First-principles data

Crystal	Space group	System	Functional	Remark	Result
VTe4	-	Sn substituting for V in a sheet, 1 in 4	DFT-HSE06	doubtful: the moment doesn't fit the electron count, so bands are partly filled on this k-mesh	calculated energy gap between occupied and unoccupied states 0.000 eV; net magnetic moment of the simulation cell (spin only) 2.144 μ_B; maximum local spin moment 2.257 μ_B
monoclinic CaGe2O5	-	Co substituting for Ge (CoGe) (6-fold site), 1-in-8 replacement	DD-RSH-CAM	-	calculated energy gap between occupied and unoccupied states 3.977 eV; net magnetic moment of the simulation cell (spin only) 1 μ_B; maximum local spin moment 1.525 μ_B
TaCl3Br	Immm	neutral Br vacancy (VBr), supercell size: 30 atoms	PBE0	-	calculated energy gap between occupied and unoccupied states 1.855 eV; net magnetic moment of the simulation cell (spin only) 1 μ_B; maximum local spin moment 0.195 μ_B
Cd4Hg3S5Se2	Cm	-	DFT (LDA)	-	calculated energy gap between occupied and unoccupied states 0.000 eV
Ca4AuAgN2	Pm	neutral Ag vacancy (VAg), supercell size: 32 atoms	DFT-HSE06	-	calculated energy gap between occupied and unoccupied states 0.000 eV
Al13Ge2P10Sb5	C2	far pair	HISS	-	calculated energy gap between occupied and unoccupied states 0.705 eV
LiSc2NbN4	Fmm2	O substituting for N (next to 1 Li, 1 Nb and 4 Sc), 1 in 16	DFT-HSE06	-	calculated energy gap between occupied and unoccupied states 0.000 eV
Y8Ru12SiGe19	C2	-	HSE12s	-	calculated energy gap between occupied and unoccupied states 0.000 eV
HgCoC4N4Se4	P1	O substituting for N (ON), 1-in-8 replacement	DD-r²SCANH	-	calculated energy gap between occupied and unoccupied states 1.483 eV; net magnetic moment of the simulation cell (spin only) 5 μ_B; maximum local spin moment 2.580 μ_B
Pb2Sn2S3Se	Pm	Ge substituting for Sn (GeSn) (next to 4 S and 2 Se), 1-in-8 replacement	DFT (LDA)	-	calculated energy gap between occupied and unoccupied states 0.032 eV
In8P7As	Amm2	neutral In vacancy (VIn) (site 2 of 6), supercell size: 32 atoms	revTPSS	-	calculated energy gap between occupied and unoccupied states 0.000 eV
Hg2SeTe	R3m	-	SOGGA	-	calculated energy gap between occupied and unoccupied states 0.000 eV
Hg7Se3Te4	Cm	neutral Hg vacancy (VHg) (site 4 of 7), supercell size: 42 atoms	DFT (LDA)	-	calculated energy gap between occupied and unoccupied states 0.000 eV
Ga4BAs4Sb	R3m	neutral Sb-on-As antisite (SbAs) (site 3 of 4), supercell size: 40 atoms	DFT (LDA)	-	calculated energy gap between occupied and unoccupied states 0.000 eV
SrHOBr	C2/m	N substituting for O (NO), 1-in-8 replacement	evGW@r²SCAN	-	calculated energy gap between occupied and unoccupied states 4.956 eV
Zn2Sn2P3Sb	C2	Si substituting for Sb (SiSb), 1-in-4 replacement	DFT-HSE06	-	calculated energy gap between occupied and unoccupied states 0.000 eV
CsRb2Ag3Bi2	R-3m	Hg substituting for Ag (HgAg), 1-in-12 replacement	optB86b-vdW	-	calculated energy gap between occupied and unoccupied states 0.000 eV
TaOCl2Br	C2/m	S substituting for Cl (SCl) (2-fold site), 1-in-12 replacement	optPBE-vdW	-	calculated energy gap between occupied and unoccupied states 0.822 eV
Ga4AlAs2Sb3	Cm	Se substituting for Sb (SeSb) (site 3 of 3), 1-in-9 replacement	DFT-PBEsol	-	calculated energy gap between occupied and unoccupied states 0.000 eV
TiSi3O8	P3	neutral native Si interstitial (Si_i), supercell size: 36 atoms	DD-RSH-CAM	-	calculated energy gap between occupied and unoccupied states 4.607 eV
Al7P6As	Imm2	neutral P vacancy (VP) (site 1 of 3), supercell size: 28 atoms	PBEsol+D3(BJ)	-	calculated energy gap between occupied and unoccupied states 0.000 eV
Rb2Sr4Bi2O9F	Cm	two solute atoms far from each other	DFT-HSE06	-	calculated energy gap between occupied and unoccupied states 1.445 eV
SnS2	Fd-3m	Cu substituting for Sn, 25% Cu	DFT-HSE06	-	calculated energy gap between occupied and unoccupied states 0.000 eV
In3Ga5P2Sb6	Pmm2	neutral P vacancy (next to 4 Ga), 32-atom cell	DFT-HSE06	-	calculated energy gap between occupied and unoccupied states 0.000 eV
Y6IrO12	R-3	neutral O vacancy (VO) (next to 4 Y), supercell size: 38 atoms	r²SCAN+rVV10	-	calculated energy gap between occupied and unoccupied states 0.420 eV
greenockite (CdS)	-	Fe substituting for Cd (FeCd), 1-in-18 replacement	r²SCAN0	-	calculated energy gap between occupied and unoccupied states 2.974 eV; net magnetic moment of the simulation cell (spin only) 4 μ_B; maximum local spin moment 3.609 μ_B
MnI4	P-1	-	r²SCAN+rVV10	doubtful: the moment doesn't fit the electron count, so bands are partly filled on this k-mesh	calculated energy gap between occupied and unoccupied states 0.000 eV
Ba2MnWO6	I4/mmm	S substituting for O (SO), 1-in-18 replacement	DFT-PBEsol	not the ground state	calculated energy gap between occupied and unoccupied states 0.061 eV
tiemannite (HgSe)	-	B substituting for Hg (BHg), B doping level: 12.5%	DFT-PBEsol	-	calculated energy gap between occupied and unoccupied states 0.000 eV
CdHg5SeTe5	P1	-	optB88-vdW	-	calculated energy gap between occupied and unoccupied states 0.000 eV
Ti4AlN3 MAX phase	-	Ta substituting for Al (TaAl), Ta doping level: 25%	DFT-HSE06	-	calculated energy gap between occupied and unoccupied states 0.000 eV
Li2Sn2Se3	P-1	Mg substituting for Li (MgLi), 1-in-10 replacement	OFR2	-	calculated energy gap between occupied and unoccupied states 0.000 eV